DFT results

| formula | symmetry | system | theory | remark | result |
|---|---|---|---|---|---|
| Sc3InS6 | R3 | Sb(S) center (site 2 of 2), 1 out of 24 | DFT-LDA | doubtful: it includes the strain energy of another functional's geometry | substitution energy 3.4 eV |
| YScSe2 | P-3m1 | (10-10) slab, 9.9-Å-thick slab | PET-OMat-S (machine-learned potential) | - | γ_surf 0.7 J/m2 |
| Au3Cu | I4/mmm | (1 0 0) slab, 7.9-Å-thick slab | HSE | doubtful: it includes the strain energy of another functional's geometry | γ_surf 1.1 J/m2 |
| Mn3ZnC2 | P63/mmc | - | DFT-LDA | - | average DOS within approximately ±0.4 eV of the Fermi level 0.673 states/eV per atom; electron spin polarization in an energy window around E_F -5.66 %; largest local magnetic moment (spin contribution) 1.881 μ_B |
| Ti3Rh2Pt2 | C2/m | (0 0 1) slab, 12.6-Å-thick slab | BLYP | doubtful: it includes the strain energy of another functional's geometry | γ_surf 1.2 J/m2 |
| Nb2CSb | R-3m | Ge(Sb) center, 1 out of 13 | r2SCAN+D3(BJ) | doubtful | substitution energy 0.1 eV |
| CdSn5Te6 | C2/m | neutral H(i) center, relative to the pure elements, supercell of 36 atoms | GGA-PBEsol | - | ΔE_f 1.0 eV |
| TiNb2Ru3 | P-3m1 | (10-10) slab, 11.4-Å-thick slab | vdW-DF3-opt2 | - | average DOS within approximately ±0.2 eV of the Fermi level 0.855 states/eV per atom |
| Fischer's salt (K3CoN6O12) | - | neutral V(K) center (site 1 of 2), 44-atom supercell | GGA-PBEsol | - | calculated maximum gap around the Fermi energy 2.377 eV; calculated ε(lowest unoccupied) − ε(highest occupied) 0.000 eV |
| Fr2NaFeCl6 | Fm-3m | neutral O interstitial, 30-atom cell | r²SCAN | - | net spin magnetization integrated over the cell 17 μ_B; largest local magnetic moment (spin contribution) 4.072 μ_B |
| Mg2YBiO6 | R3 | Sn(Bi) center, 1 out of 4 | GGA-PBEsol | - | net spin magnetization integrated over the cell 1 μ_B; largest local magnetic moment (spin contribution) 0.142 μ_B |
| ZrS2I2 | - | Te substituting for S (site 2 of 2) in a sheet, 1 in 12 | GGA-PBEsol | - | ionization potential (IP) 5.8 eV |
| Mn2Cr6Co | Immm | - | MACE-MPA-0 (machine-learned potential) | - | Debye temperature derived from elastic moduli 502.4 K |
| CdZn3S3Te | R3m | neutral Zn(i) center, 32-atom supercell | HSE | - | maximum displacement of a host atom from its unrelaxed position 1.454 angstrom |
| In4GaAs5 | Cm | neutral V(As) center (site 5 of 5), 30-atom supercell | r²SCAN | - | average outward displacement of the defect's nearest neighbors -0.296 angstrom; maximum displacement of a host atom from its unrelaxed position 0.409 angstrom |
| Zn2SiGeAs4 | Ama2 | - | BLYP | doubtful: it includes the strain energy of another functional's geometry | ΔH_mix relative to ZnGeAs2 (Ama2) and ZnSiAs2 (Ama2) -7.617 meV/atom |